Simulation summary

When the reaction Ru(cyclo[CH2CHCHCHCHCH])(cymene)* → Ru(cymene)* + cyclo[CH2CHCHCHCHCH]* on Ru(10-15) (cymene: p-cymene) is calculated with optB88-vdW//rev-vdW-DF2 (remark: the same calculation in rev-vdW-DF2 missed its lab check), the ETS − EIS, with the adsorbed reactant as initial state is 0.30 eV. When the reaction N(CH3)2* → CH3NCH2* + H* on Hf/N-terminated HfN(100) is calculated with optB88-vdW//rev-vdW-DF2 (remark: not checked against measurements; the program warned about an electronic state), the reaction energy at infinite separation of the adsorbed species is 0.03 eV. We ran r2SCAN+rVV10 on the band of the O-H stretch of OH bonded to Si (the lower in wavenumber of 2 such; one mode per cell) at the reacting site after the step Hf-O-H* + HfCl4 → Hf-O-HfCl3* + HCl (earlier: HfCl4 binds at O-H and loses Cl as HCl, then H2O replaces the grafted group's Cl with OH, releasing HCl (three times)) on α-cristobalite SiO2(101) with 4.9 single silanols per nm² (1.6 nm² cell) (remark: such values missed their lab check in r2SCAN+rVV10; the product may have lower forms) and found that its harmonic frequency is 3745 cm^-1, its Morse-corrected vibrational frequency is 3553 cm^-1 and its harmonic frequency ω of the deuterated analog (D for H) is 2728 cm^-1. When a single Mo adatom on bare monoclinic HfO2(-111) (unreacted with the surface) is calculated with DFT-PBEsol (remark: the same calculation in r2SCAN+rVV10 missed its lab check; rests on an intact structure that is metastable against reacting with the surface), the adatom adsorption energy vs. free atom, sign chosen so that positive means bound is 1.43 eV. We ran LAK on r2SCAN geometries on hexagonal GaN (P63mc) with Ge substituting for 2.78% of the N atoms (1.2×10²¹ cm⁻³) (neutral dopants in a periodic supercell, undoped r2SCAN lattice parameters, without SOC) (remark: not checked against measurements) and found that its magnetic moment per dopant atom is 1 Bohr magnetons, its Ge magnetic moment is 0.29 Bohr magnetons and its mag. moment on the atoms bonded to Ge is 0.15 Bohr magnetons. We ran BEEF-vdW on rescaled rev-vdW-DF2 geometries on Ag in place of one Co atom 3.0 Å below the Co/Si-terminated CoSi(100) surface (remark: the same calculation in rev-vdW-DF2 missed its lab check on pure metals; the clean slab may be magnetic) and found that its substitution energy ΔE_sub (Ag source: solid Ag, Co sink: bulk ferromagnetic Co) is 2.83 eV. When the reaction SiH2Cl2* → SiH2Cl* + Cl* on W(110) is calculated with rev-vdW-DF2 (remark: it probably has a faster way to split), the stretched Si-Cl bond length in the TS geometry (bond breaking) is 2.56 Å, the modulus of the imaginary harmonic frequency of the transition structure on a rigid slab is 125 cm^-1, the q_Bader(ads) at the TS is -0.92 e and the change in forward activation energy on including zero-point energy is -0.02 eV. When Mo on Y's site in YAG (Y3Al5O12) in Ia-3d is calculated with DD-RSH-CAM (remark: less sure for a partly filled d or f shell; the host's gap may be too wide), the (3+/2+) charge transition level above the VBM is 1.31 eV, the (3+/2+) charge transition level below the CBM is 6.78 eV, the (2+/+) charge transition level above the VBM is 2.78 eV, the (2+/+) charge transition level below the CBM is 5.31 eV, the (+/0) charge transition level above the VBM is 4.61 eV and the (+/0) charge transition level below the CBM is 3.48 eV.